DFT results

ZnNi₃S₄ [#215]; OFR2; volume 16 Å³/atom
Ir₂AgCu₄ [#160]; r²SCAN; volume 13 Å³/atom